Simulation summary

formula; space group; case; functional; D(E) averaged from about 0.4 eV below to about 0.4 eV above E_F [states/eV per atom]
Mg2Ni3Si Laves phase; -; N_{i}⁰ defect, 24 atoms per supercell; hybrid DFT (HSE06); 0.294
L21 ZrAu2In; -; Zr_{In}⁰ defect, 32 atoms per supercell; N12; 0.450
Sr3LaAg2Zn2; Cm, No. 8; -; vdW-DF2; 0.846
Ge5Si3C6; Cm, No. 8; As_{Si} defect (site 3 of 3), substituted fraction x = 1/9; DFT (r2SCAN); 0.141